* triclinic Sn2SiGe3 [P1, no. 1], neutral Si vacancy (next to 2 Ge and 2 Sn), 24 atoms per supercell, pure elements as reference: PET-OMat-S (machine-learned potential) formation energy 1.37 eV
* RuPt14Pd [P4/mmm], neutral Pt vacancy (site 2 of 5), 32-atom cell, from the pure elements: DFT (r2SCAN) formation energy 1.00 eV
* orthorhombic lead palladium oxide [Imma, no. 74], neutral Pb antisite on the Pd site, 32 atoms per supercell, pure elements as reference: MACE-MPA-0 (machine-learned potential) formation energy -0.10 eV
* TlSe-type InGaSe2 [I4/mcm], neutral In vacancy, 32-atom cell, from the pure elements: DFT (PBEsol) (remark: doubtful: a reported test of magnetic order or of stability may not show what is said of it) formation energy 0.88 eV
* triclinic SrAu10Zn2 [P-1, no. 2], neutral Au vacancy (site 3 of 6), 26 atoms per supercell, pure elements as reference: BEEF-vdW (remark: doubtful: it includes the strain energy of another functional's geometry) formation energy 0.34 eV
* rhombohedral SrBi2ZrO6 [R3, no. 146], neutral Zr vacancy, 40 atoms per supercell, pure elements as reference: rev-vdW-DF2 (remark: doubtful: it includes the strain energy of another functional's geometry) formation energy 12.25 eV
* SrCaAgBi [F-43m], neutral Bi-on-Ca antisite, 32-atom cell, from the pure elements: DFT (PBEsol) formation energy 1.96 eV
* IrCo2Al4 [R-3m], neutral Co-on-Ir antisite, 28-atom cell, from the pure elements: hybrid DFT (HSE06) (remark: doubtful: it includes the strain energy of another functional's geometry) formation energy 1.69 eV
* orthorhombic Y4PtAl3 [Pmm2, no. 25], neutral Pt vacancy, 32 atoms per supercell, pure elements as reference: DFT (PBEsol) formation energy 3.31 eV
* rhombohedral MgZn6Se7 [R3m, no. 160], neutral Se vacancy (site 6 of 7), 42 atoms per supercell, pure elements as reference: PBEsol+D3(BJ) (remark: doubtful: it includes the strain energy of another functional's geometry) formation energy 3.82 eV
* Co3AuSb12 [R-3], neutral Au-on-Sb antisite (next to 2 Co), 32-atom cell, from the pure elements: SCAN+rVV10 (remark: doubtful: it includes the strain energy of another functional's geometry) formation energy 0.78 eV
* tetragonal MgPd2Cu [P4/mmm, no. 123], neutral Pd vacancy, 32 atoms per supercell, pure elements as reference: PET-OMAD-S (machine-learned potential) (remark: doubtful: it relaxed to a cell whose proportions differ from the given one's by over 8%) formation energy 1.51 eV
* orthorhombic MgSc6Cu5 [Cmmm, no. 65], neutral Sc vacancy (next to 6 Cu, 2 Mg and 6 Sc), 36 atoms per supercell, pure elements as reference: DFT (r2SCAN) formation energy 0.71 eV
* tetragonal W3Mo3RhPt [P-4m2, no. 115], neutral Pt vacancy, 32 atoms per supercell, pure elements as reference: DFT (r2SCAN) formation energy 4.20 eV
* trigonal LaCrP2O8 [P-3, no. 147], neutral interstitial H, 36 atoms per supercell, pure elements as reference: WC (remark: doubtful: it includes the strain energy of another functional's geometry) formation energy 1.35 eV
* Mg5Sc3 [Cmmm], neutral Sc vacancy (8-fold site), 32-atom cell, Mg-rich: DFT (r2SCAN) formation energy 1.09 eV